Simulation summary

A C atom (in C7H12NOZr; bonded to 3 H and N; one of 2 alike) of the adsorbed product of the step O-Zr(C5H5)(NMe2)2* + H2O → O-Zr(C5H5)(NMe2)(OH)* + HNMe2 (earlier: ZrCp(NMe2)3 binds at O-H and loses NMe2 as HNMe2) on OH-terminated m-HfO2(-111) (terminal OH: 2.3 nm⁻², bridging OH: 2.3 nm⁻²) (surface coverage 0.76 nm⁻²) was studied in HSE06 ΔSCF on r²SCAN+rVV10 geometries (remark: its lab check passed, but had no case like this; the product may have lower forms), where its binding energy E_b of the carbon 1s level with respect to the vacuum level of the surface without adsorbates (calibrated to one measured line) equals 290.41 eV.
A C atom (in C4H12NSi; bonded to 3 H and C; one of 2 alike) of the adsorbed product of the step O-H* + SiH2(NEt2)2 → O-SiH2(NEt2)* + HNEt2 on surface-hydroxylated anatase TiO2(001) (4.7 OH_t/nm²) (surface coverage 0.78 nm⁻²) was studied in r²SCAN ΔSCF on r²SCAN+rVV10 geometries (remark: its lab check passed, but had no case like this; the real surface's full reconstruction is left out; the product may have lower forms), where its binding energy E_b of the carbon 1s level with respect to the vacuum level of the surface without adsorbates (calibrated to one measured line) equals 289.82 eV.
A C atom (bonded to 3 H and Ga; one of 2 alike) of intact adsorbed GaMe2Cl on α-cristobalite SiO2(101) surface with 4.9 single silanol groups per nm² (surface coverage 0.61 nm⁻²) was studied in r²SCAN ΔSCF on r²SCAN+rVV10 geometries (remark: its lab check passed, but had no case like this), where its binding energy E_b of the carbon 1s level with respect to the vacuum level of the surface without adsorbates (calibrated to one measured line) equals 289.33 eV.
Within HSE06 ΔSCF on r²SCAN+rVV10 geometries, a C atom (bonded to 2 H, N and C; one of 3 alike) of intact adsorbed NEt3 on hydroxylated monoclinic ZrO2 (-111) facet with 4.5 μ-OH groups per nm² (surface coverage 0.75 nm⁻²) (remark: its lab check passed, but had no case like this) is found to have a binding energy E_b of the carbon 1s level with respect to the vacuum level of the surface without adsorbates (calibrated to one measured line) of 290.42 eV.